First-principles data

an O vacancy with 2 N in place of 2 O beside it near the interface of amorphous SiO2 on amorphous InGaZnO4, 0.8 Å into the amorphous InGaZnO4 from interface 1 by HSE06 hybrid DFT (remark: one site in one model) → integrated spin density in charge state 0 0.00 μ_B
regular Si-Si bond with added H near the SiO$_{2}$/Si(001) interface (model 3), 1.6 angstroms inside the silicon from interface 1 by HSE06 hybrid DFT (remark: one site in one model; the defect moves or rebonds away from this site) → integrated spin density in charge state +1 0.00 μ_B, shortest bond length of the H atom, to Si, charge state +1 1.477 angstrom, q$_{IAO}$(H), charge state +1 -0.08 e
substitutional C at the Cl site in a freestanding β-ZrNCl monolayer by HSE06 hybrid DFT (remark: such sites, shapes and spins missed their lab check) → net spin magnetic moment (q = -2) 1 μ_B, nearest-neighbor distance of the C atom (to Zr) in the -2 charge state 2.16 angstrom, atomic charge of C by Bader partitioning, total charge -2 -1.40 e
interstitial H near the Si$_{3}$N$_{4}$/Si(111) interface, z = 3.3 Å into a-Si$_{3}$N$_{4}$ (z = 0 at interface 1), nearest bonded atoms 1 N at q = +1 and 1 Si at q = -1 by HSE06 hybrid DFT (remark: one site in one model) → integrated spin density in charge state +1 0.00 μ_B, shortest bond length of the H atom, to N, charge state +1 1.028 angstrom, q$_{IAO}$(H), charge state +1 0.32 e
O vacancy near the interface of SiO$_{2}$ on the (0001) and (000-1) faces of 4H-SiC, 4.3 Å into amorphous SiO$_{2}$ from interface 2 (C face, (000-1), of 4H-SiC), site bonded to 2 Si by HSE06 hybrid DFT (remark: one site in one model) → integrated spin density in charge state 0 0.00 μ_B, d$_{min}$(Si–Si) across the vacancy, q = 0 2.49 angstrom
Si dangling bond (backed by three N) with added Cl near the interface of SiO2 on Si3N4, 6.8 Å from interface 1 on the amorphous Si$_{3}$N$_{4}$ side by HSE06 hybrid DFT (remark: one site in one model; the passivant doesn't stay bonded at the defect; the defect moves or rebonds away from this site) → integrated spin density in charge state +2 0.00 μ_B, shortest bond length of the Cl atom, to N, charge state +2 1.721 angstrom, q$_{IAO}$(Cl), charge state +2 0.14 e
an O vacancy near the interface of amorphous ZrO2 on amorphous Al2O3, 4.2 Å into the amorphous ZrO2 from interface 1, at a site bonded to 3 Zr by HSE06 hybrid DFT (remark: one site in one model) → integrated spin density in charge state +1 1 μ_B, d$_{min}$(Zr–Zr) across the vacancy, q = +1 3.37 angstrom, max. Hirshfeld spin per atom (Zr, q = +1) 0.33 μ_B
an O dangling bond (backed by two Al) near the interface of amorphous Al2O3 on monolayer WSe2, 1.5 Å into the amorphous Al2O3 from interface 1 by HSE06+D3(BJ) (remark: one site in one model) → integrated spin density in charge state -1 0.00 μ_B, shortest bond length of the O atom, to Al, charge state -1 1.68 angstrom, q$_{IAO}$(O), charge state -1 -0.96 e
V_O with 2 N substituting for 2 adjacent O, near the amorphous Al$_{2}$O$_{3}$/amorphous InGaZnO$_{4}$ interface, 0.7 Å from interface 2 on the amorphous InGaZnO$_{4}$ side by HSE06 hybrid DFT (remark: one site in one model; the defect moves or rebonds away from this site) → integrated spin density in charge state 0 0.00 μ_B
Mo_W + H adatom pair in a suspended 2H-WS$_{2}$ monolayer by HSE06 hybrid DFT (remark: such sites, shapes and spins missed their lab check) → net spin magnetic moment (q = -1) 0.0 μ_B, nearest-neighbor distance of the Mo atom (to S) in the -1 charge state 2.35 angstrom, atomic charge of Mo by Bader partitioning, total charge -1 1.15 e, nearest-neighbor distance of the H atom (to S) in the -1 charge state 1.41 angstrom, H height above the top atomic layer in charge state -1 1.09 angstrom, atomic charge of H by Bader partitioning, total charge -1 -0.06 e
O at the Te position paired with a vacancy of Te across the layer in a free-standing 2H-MoTe$_{2}$ monolayer by HSE06 hybrid DFT (remark: such sites, shapes and spins missed their lab check) → net spin magnetic moment (q = 0) 0.0 μ_B, nearest-neighbor distance of the O atom (to Mo) in the 0 charge state 2.02 angstrom, atomic charge of O by Bader partitioning, total charge 0 -1.11 e, nearest-neighbor distance of the O atom (to Mo) in the -1 charge state 2.02 angstrom, atomic charge of O by Bader partitioning, total charge -1 -1.14 e
Sn_In with added H near the a-HfO$_{2}$/a-In$_{3}$GaZn$_{2}$O$_{8}$ interface, 1.5 Å from interface 1 on the amorphous In$_{3}$GaZn$_{2}$O$_{8}$ side by HSE06 hybrid DFT (remark: one site in one model) → integrated spin density in charge state +2 0.00 μ_B